optB86b-vdW predicts that Ru2P in Fm-3m has a bulk modulus B of 257 GPa.
PET-MAD-S 1.6 (machine-learned potential) gives Au4SnSb in R3 (at 2 GPa) a volume of 20.2 A^3/atom.
GGA-PBE gives HfSiO4 in P2 (remark: doubtful: it includes the strain energy of another functional's geometry) a formation enthalpy of -2.93 eV per atom. Experimentally, HfSiO4 (hafnon (zircon structure), I41/amd) has a formation enthalpy of -2050.6 kJ/mol (298 K, drop solution calorimetry).
GGA-PBEsol gives CuPt-ordered InGaSb2 in R3m (at 1 GPa) a softest optical mode frequency at q = 0 (negative if unstable) of 31.86 cm^-1.
SevenNet-0 (machine-learned potential) gives pyrochlore Lu2Zr2O7 in Fd-3m a longitudinal sound velocity v_l (polycrystalline) of 6.181 km s⁻¹, a transverse sound velocity v_t of the polycrystalline aggregate of 3.348 km s⁻¹ and an elastic Debye temperature θ_D of 473.0 K.
HSE gives In2GaP3 in I-4m2 a calculated E_g of 1.48 eV.
GGA-PBEsol gives WSn3O8 in Pmmm ((100) biaxial strain, ε = +1%) a longest center-to-vertex distance in the W coordination polyhedron of 2.062 Å and a (100) out-of-plane strain of -0.788 %.
GGA-PBE predicts that W3Mo2 in C2/m ((010) biaxial strain, ε = +1%) has a volume of 16.2 A^3/atom.
WC gives arsenopyrite (FeAsS) (remark: doubtful) a conduction-band effective mass of 2.92 m_e.
GGA-PBEsol gives In5GaSb6 in Pm (+2.4% uniaxial strain along [010]) a cell parameter a of 7.810 Å, a lattice constant b of 4.694 Å, a c of 11.12 Å, a crystallographic density D_x of 5.597 g/cc, an average nearest-neighbor distance of 2.771 Å and a smallest first-neighbour distance of indium of 2.803 Å.
GGA-PBE predicts that Pt4CoAl3 in P3m1 has a net magnetic moment μ of 0.16 Bohr magnetons per atom.
DFT-LDA gives MnCo2 in P-3m1 (2.5 GPa) a (V − V_0)/V_0 of -0.763 %.